crystal, space group, functional, cell volume per atom [Å³ per atom]
hexagonal La2PdCuGe2, P-6m2, DFT (PBEsol), 22
ScTiCu4Al2, I41/amd, MACE-MPA-0 (machine-learned potential), 14
monoclinic Zr3Ta2C5, C2/m, MACE-MPA-0 (machine-learned potential), 12
orthorhombic Mg4Zn4SeTe7, Pmm2, DFT-LDA, 29
hexagonal ZrSe, P6_3/mmc, r2SCAN+SOC, 20
monoclinic HfTiSe4, C2/m, optPBE-vdW, 25
tetragonal CaAu4Al8, I4/mmm, DFT (r2SCAN), 17
monoclinic Ba2ZnNAs, P2_1/m, PET-MAD-S 1.6 (machine-learned potential), 26
Pd2Te3, R-3, DFT (r2SCAN), 25
tetragonal Rh4InAl3, P4/mmm, DFT (PBEsol), 14
MgCd5Te6, Cm, r2SCAN+D3(BJ)-ATM, 34
hexagonal Ti6CuGa2, P-62m, DFT (r2SCAN), 16
rhombohedral ScAsO3, R3m, DFT (PBEsol), 14
InGa3Al8As12, Cm, DFT (PBEsol), 23
tetragonal Ni2AgCu3, P4/mmm, SevenNet-0 (machine-learned potential), 13
trigonal Mg2CdZnSe4, P3m1, DFT (r2SCAN), 26